Task: estimate the MS-PBEl result for orthorhombic InTi$_{3}$ (Pmmn).
Answer: density of states within about 0.2 eV of the Fermi level 0.808 states/eV per atom

Q: What does vdW-DF3-opt2 give for a neutral fluorine interstitial defect in rhombohedral S$_{9}$TaTeW$_{4}$ (R3m) (45 atoms per supercell) (remark: doubtful: the cells may differ in a second way, such as a distortion that only some of them made, so their differences needn't come from the stated change)?
A: The density of states within about 0.4 eV of the Fermi level is 0.203 states/eV per atom.

Task: estimate the PET-OMat-S (machine-learned potential) result for tetragonal Fe$_{4}$Hf$_{5}$Nb(110) surface (P4/mmm) (4.4 Å thick film).
Answer: surface energy 1.82 J/m2

Q: What does r²SCAN give for a zinc-on-aluminum substitution (site 2 of 5) in tetragonal Al$_{5}$Ni$_{3}$PtRu (P4mm) (site fraction 1/20)?
A: The density of states within about 0.4 eV of the Fermi level is 0.404 states/eV per atom.

Q: What does rVV10 give for a neutral hydrogen interstitial defect in tetragonal IrTa (P4/mmm) (32-atom host supercell, Ta-rich regime) (remark: doubtful: it includes the strain energy of another functional's geometry)?
A: The formation energy is 0.45 eV.

Task: estimate the HSE result for orthorhombic ordered Sn$_{1.5}$Si$_{1.5}$N$_{4}$ (Imm2).
Answer: hole mass (harmonic mean over directions) 0.717 m_e, shear modulus (Hill average) 130.7 GPa, Young's modulus (Hill average) 332.8 GPa, Poisson's ratio (Hill average) 0.273, Vickers hardness (empirical estimate) 19.73 GPa and longitudinal speed of sound in a polycrystal 8.224 km/s

Q: What does vdW-DF-C09 give for monoclinic Se$_{4}$SnTa (C2/m) (remark: doubtful: it includes the strain energy of another functional's geometry)?
A: The formation energy is -0.56 eV/atom.

Task: estimate the HSE result for a neutral H interstitial in Rb2ScInCl6 (R-3) (30-atom cell) (remark: doubtful: the result may have an error that comes from the set-up or the analysis).
Answer: largest spin moment on one atom 0.149 μB

Task: estimate the GGA-PBEsol result for tetragonal ordered IrIn$_{0.5}$Ga$_{0.5}$ (P4/mmm).
Answer: density of states within about 0.4 eV of the Fermi level 0.332 states/eV per atom

Q: What does r²SCAN+D3(BJ) give for monoclinic PdPtS$_{4}$ (C2/m)?
A: The bulk modulus is 46 GPa.

Q: What does r²SCAN+D3(BJ) give for a sheet of TaMoTe4 (Pmn21) (2 layers)?
A: The calculated band gap is 0.00 eV.

Task: estimate the r²SCAN+D3(BJ)-ATM+SOC result for a neutral arsenic-on-gallium antisite defect (site 1 of 4) in monoclinic AlAsGa$_{2}$N$_{2}$ (Pm) (supercell size: 24 atoms, reference: pure elements).
Answer: formation energy 2.87 eV